Simulation summary

r²SCAN+rVV10 predicts that the etch step (*O)3Si(NH2) + HCl(g) → (*O)2SiCl(NH2) + *OH (HCl breaking the Si-O back bond) on hydroxylated (101) face of α-cristobalite (SiO2) bearing 4.9 Q³ silanols per nm² (A_cell = 1.63 nm²) (remark: this method missed its lab check on barriers) has an activation barrier (from the adsorbed state) of 1.47 eV, a transition-state energy (relative to the separated reactants) of 1.08 eV, a reverse barrier of 0.08 eV and an overall barrier (largest rise from any state to a later one) of 1.47 eV.
r²SCAN+rVV10 gives the reaction SiH2* → SiH* + H* (decomposition of an adsorbed fragment; the group's H moves to a surface Si atom that is two bonds from its site) bridging the two atoms of one dimer (Si and Si) on otherwise adsorbate-free Si(001)-2×1 at +3.0% in-plane strain (in-plane supercell area 2.51 nm²) (remark: this method missed its lab check on barriers; a bare dimer is flat rather than buckled in some state; on this stretched face a flat dimer may be lower; the path was followed in a higher electronic state) an activation barrier of 1.13 eV and a reverse barrier of 1.10 eV.